First-principles data

In experiments on CuAlTe2 (chalcopyrite, I-42d) at ambient pressure, the density is 5.5 g/cm³. At the rVV10 level, monoclinic CuAlTe2 [Pm] (0.5 GPa) shows an a-axis length of 4.170 Å, a unit-cell parameter b of 4.149 Å, a c-axis length of 6.131 Å, a D_calc of 5.415 g/cm³ and a mean nearest-neighbor separation of 2.667 Å. According to r2SCAN, tetragonal Sc3Si2 [P4/mbm] has an a-axis length of 7.006 Å, a c-axis length of 3.950 Å, a D_calc of 3.272 g/cm³ and a mean nearest-neighbor separation of 2.655 Å. At the r2SCAN level, tetragonal ordered LiCl0.5I0.5 [I-42d] ((001) in-plane biaxial strain of +3%) shows an a-axis length of 6.119 Å, a c-axis length of 11.37 Å, a D_calc of 2.750 g/cm³, a mean nearest-neighbor separation of 2.507 Å, a shortest Li–X distance (X in the first shell) of 2.412 Å and a largest Li–ligand distance in the first coordination shell of 2.412 Å. According to HSE06, orthorhombic ordered PbSe0.5Te0.5 [Pmm2] (+2.4% axial strain in the [010] direction) has an a-axis length of 4.470 Å, a unit-cell parameter b of 6.509 Å, a c-axis length of 4.571 Å, a D_calc of 7.753 g/cm³, a mean nearest-neighbor separation of 3.058 Å and a shortest Pb–X distance (X in the first shell) of 2.959 Å. In the lab, AgInSe2 (α-NaFeO2 type, R-3m) shows a = 3.947, c = 19.884 Å (300 K, metastable high-pressure phase at 1 bar). In the lab, unstrained AgInSe2 (chalcopyrite, I-42d) shows a density of 5.8 g/cm³. According to r2SCAN, AgInSe2 [R-3m] (-1.5% biaxial strain in the (11-20) plane) has an a-axis length of 3.933 Å, a c-axis length of 19.60 Å, a D_calc of 7.122 g/cm³, a mean nearest-neighbor separation of 2.764 Å, a shortest Se–X distance (X in the first shell) of 2.744 Å and a largest Se–ligand distance in the first coordination shell of 2.856 Å. According to HSE06, triclinic AlIn3P2AsSb [P1] has an a-axis length of 6.007 Å, a unit-cell parameter b of 6.012 Å, a c-axis length of 7.307 Å, a D_calc of 4.848 g/cm³, a mean nearest-neighbor separation of 2.497 Å and a shortest As–X distance (X in the first shell) of 2.491 Å. At the r2SCAN level, tetragonal CdSiN2 [I-42d] ((001) in-plane biaxial strain of -2.4%) shows an a-axis length of 4.686 Å, a c-axis length of 8.427 Å, a D_calc of 6.048 g/cm³, a mean nearest-neighbor separation of 1.868 Å, a shortest Cd–X distance (X in the first shell) of 2.247 Å and a largest Cd–ligand distance in the first coordination shell of 2.247 Å. At the r2SCAN level, orthorhombic GaAlB2N4 [Amm2] ((001) in-plane biaxial strain of -0.8%) shows an a-axis length of 2.790 Å, a unit-cell parameter b of 5.576 Å, a c-axis length of 8.389 Å, a D_calc of 4.437 g/cm³, a mean nearest-neighbor separation of 1.689 Å and a shortest Al–X distance (X in the first shell) of 1.842 Å. At the r2SCAN level, Cd3Hg3S4Se2 [P3m1] shows an a-axis length of 4.237 Å, a c-axis length of 20.72 Å, a D_calc of 6.315 g/cm³ and a mean nearest-neighbor separation of 2.584 Å. At the r2SCAN level, orthorhombic TiMo [Cmme] shows an a-axis length of 3.143 Å, a unit-cell parameter b of 4.627 Å, a c-axis length of 8.945 Å, a D_calc of 7.344 g/cm³ and a mean nearest-neighbor separation of 2.667 Å. According to r2SCAN, Al5InAs6 [P-31m] (-3% uniaxial strain along [1-100]) has an a-axis length of 6.462 Å, a c-axis length of 6.109 Å, a D_calc of 5.146 g/cm³, a mean nearest-neighbor separation of 2.617 Å, a shortest Al–X distance (X in the first shell) of 2.587 Å and a largest Al–ligand distance in the first coordination shell of 2.722 Å. At the rVV10 level, monoclinic SnBrI3 [P2_1] shows an a-axis length of 7.105 Å, a unit-cell parameter b of 7.111 Å, a c-axis length of 8.469 Å, a D_calc of 4.498 g/cm³, a mean nearest-neighbor separation of 2.656 Å and a cell angle beta (conventional cell) of 91.50 degrees. At the PBEsol level, NaLiAgSb [F-43m] shows an a-axis length of 6.784 Å, a D_calc of 5.521 g/cm³ and a mean nearest-neighbor separation of 2.938 Å. At the r2SCAN level, monoclinic BaCuAuF6 [C2] (remark: doubtful) shows an a-axis length of 7.719 Å, a unit-cell parameter b of 5.702 Å and a cell angle beta (conventional cell) of 119.8 degrees. At the r2SCAN level, cubic Fr2AgBiCl6 [Fm-3m] shows an a-axis length of 10.86 Å, a D_calc of 5.060 g/cm³, a mean nearest-neighbor separation of 2.940 Å and a mean separation ⟨d⟩ between chlorine and its 2 closest neighbors of 2.715 Å. At the r²SCAN+D3(BJ) level, trigonal Hf3SSe2Te3 [P3m1] ((0001) in-plane biaxial strain of -3%) shows an a-axis length of 3.714 Å, a c-axis length of 19.69 Å, a D_calc of 7.824 g/cm³, a mean nearest-neighbor separation of 2.712 Å, a shortest Te–X distance (X in the first shell) of 2.837 Å and a largest Te–ligand distance in the first coordination shell of 2.870 Å. According to r2SCAN, GaAl2N3 [I-4m2] (at 6 GPa) has an a-axis length of 3.096 Å, a c-axis length of 13.09 Å, a D_calc of 4.388 g/cm³, a mean nearest-neighbor separation of 1.883 Å, a shortest Al–X distance (X in the first shell) of 1.872 Å and a largest Al–ligand distance in the first coordination shell of 1.879 Å. Measurements on CaSe (Fm-3m) find a density of 3.82 g/cm³. According to r2SCAN, cubic CaSe [F-43m] has an a-axis length of 6.570 Å, a D_calc of 2.789 g/cm³, a mean nearest-neighbor separation of 2.845 Å and a mean separation ⟨d⟩ between calcium and its 4 closest neighbors of 2.845 Å. At the r2SCAN level, rhombohedral ScIn2AlN4 [R-3m] shows an a-axis length of 3.174 Å, a c-axis length of 31.04 Å, a D_calc of 6.580 g/cm³ and a mean nearest-neighbor separation of 2.211 Å. At the r2SCAN level, trigonal Al2BPAs2 [P3m1] (3 GPa) shows an a-axis length of 3.712 Å, a c-axis length of 9.314 Å, a D_calc of 3.669 g/cm³, a mean nearest-neighbor separation of 2.231 Å, a shortest P–X distance (X in the first shell) of 2.222 Å and a largest P–ligand distance in the first coordination shell of 2.341 Å. According to r2SCAN, tetragonal ZrVAg [P4/nmm] (2.5 GPa) has an a-axis length of 3.069 Å, a c-axis length of 11.12 Å, a D_calc of 7.927 g/cm³, a mean nearest-neighbor separation of 2.740 Å, a shortest Zr–X distance (X in the first shell) of 2.856 Å and a largest Zr–ligand distance in the first coordination shell of 3.124 Å. At the HSE06 level, orthorhombic Cs2VI3F [Immm] (+1% axial strain in the [010] direction) shows an a-axis length of 4.295 Å, a unit-cell parameter b of 6.230 Å, a c-axis length of 19.78 Å, a D_calc of 4.495 g/cm³, a mean nearest-neighbor separation of 2.952 Å and a shortest V–X distance (X in the first shell) of 2.147 Å. According to r2SCAN, cubic ordered Ge2.5Si0.5N4 [F-43m] ((111) in-plane biaxial strain of +0.75%) has an a-axis length of 8.171 Å, a D_calc of 6.128 g/cm³, a mean nearest-neighbor separation of 1.887 Å, a shortest N–X distance (X in the first shell) of 1.811 Å, a largest N–ligand distance in the first coordination shell of 2.015 Å and an ε_⊥ (normal to the (111) plane) of -0.220 %. According to r2SCAN, orthorhombic ZrGeO4 [Cmmm] ((001) in-plane biaxial strain of +3%) has an a-axis length of 6.719 Å, a unit-cell parameter b of 6.878 Å, a c-axis length of 3.008 Å, a D_calc of 5.443 g/cm³, a mean nearest-neighbor separation of 1.967 Å and a shortest Zr–X distance (X in the first shell) of 2.065 Å.